First-principles data

| Crystal | Symmetry | System | Functional | Remark | Result |
|---|---|---|---|---|---|
| indium gallium zinc oxide | No. 160 | Ce_Ga | r2SCAN meta-GGA | - | no. of unpaired e⁻ (charge +1) 0.0; no. of unpaired e⁻ (charge 0) 1 |
| amorphous oxide of Ga and Zn in the atomic ratio 2:1 | - | O atom (neighbours Ga at 1.85 Å (which has 4 O), Ga at 1.85 Å (4 O), Ga at 1.95 Å (4 O); 2.75 Å from the defect) at an O vacancy (charge +1; the missing O was bonded to 3 Ga; nearest metals Ga at 1.8 Å, Ga at 1.9 Å, Ga at 2.7 Å, Ga at 3.4 Å and Zn at 3.4 Å) | LAK on r2SCAN geometries | not checked against measurements; a learned potential made the glass; this form is never the stable one in HSE06 | ¹⁷O isotropic hyperfine coupling constant -76.1 MHz; smallest-magnitude principal value of the ¹⁷O hyperfine tensor -67.8 MHz; principal ¹⁷O HFCC (middle in magnitude) -68.2 MHz; largest-magnitude principal value of the ¹⁷O hyperfine tensor -92.3 MHz |